Computed values

Formula & Space group & Theory & Theoretical bandgap [eV] & expt. \\
\hline
tetragonal ZnO & P4$_{2}$/mnm & HSE06 & 2.6 & ZnO (phase not stated): band gap = 3.2 eV (probably optical gap) \\
rhombohedral ScAs$_{3}$S$_{6}$ & R$\bar{3}$m & r2SCAN+rVV10 & 0.0 & - \\
cubic Mn$_{2}$CoZn & Fm$\bar{3}$m & r2SCAN & 0.0 & - \\
tetragonal InNbF$_{8}$ & P4/mmm & r2SCAN+rVV10 & 3.1 & - \\
orthorhombic TiNi$_{2}$Si$_{2}$Bi & Pmmm & r2SCAN & 0.0 & - \\
trigonal KCaGd$_{4}$YO$_{5}$Cl$_{6}$ & P3 & HSE06 & 1.5 & - \\
orthorhombic Sn(OH)Br & Pnma & r2SCAN+rVV10 & 2.9 & - \\
orthorhombic Mn$_{3}$MoN$_{4}$ & Pmn2$_{1}$ & HSE06 & 2.3 & - \\
Zn2TiMoN4 & P63mc & r2SCAN & 0.3 & - \\
CrTiF8 & P-1 & r2SCAN+U+rVV10 & 1.5 & - \\
monoclinic La$_{2}$CoSnO$_{6}$ & P2$_{1}$/c & r2SCAN+U+rVV10 & 3.4 & - \\
Co2IrSn & P3m1 & r2SCAN & 0.0 & - \\